Calculations on one N2 molecule in amorphous MgSiO3 (at one cell's bottleneck, in a ring of 2 Mg, 4 Si and 6 O atoms, centred 1.88 Å from the nearest atom of the undisturbed glass, closest contact N to O 2.25 Å) with r²SCAN on r²SCAN+rVV10 geometries (remark: not checked against measurements; a learned potential made the glass; a lower path may be missing) yield a barrier to permeation (highest point of the easiest path through the glass, relative to the free gas) of 3.30 eV and a barrier to diffusion (highest point of the easiest path through the glass, relative to the lowest site) of 2.60 eV.
Calculations on one H2O molecule in amorphous-phase GeO2 (at one cell's bottleneck, in a ring of 9 Ge and 9 O atoms, centred 2.26 Å from the nearest atom of the undisturbed glass, closest contact H to O 1.86 Å) with r²SCAN on r²SCAN+rVV10 geometries (remark: not checked against measurements; a learned potential made the glass; a lower path may be missing) yield a barrier to permeation (highest point of the easiest path through the glass, relative to the free gas) of 0.04 eV and a barrier to diffusion (highest point of the easiest path through the glass, relative to the lowest site) of 0.77 eV.